With harmonic transition-state theory on RPBE//rev-vdW-DF2, we obtain for the reaction Rh(acac)(cod)* → Rh(acac)* + cod* on Rh(111) precovered with 1.3 acac per nm² (1.57 nm² cell, acac: acetylacetonate, cod: 1,5-cyclooctadiene) (remark: may be too fast, as any rise to the separated fragments isn't counted) a log10 of the reaction probability per collision from the gas (300 °C, if the layer doesn't block it) of -37.6.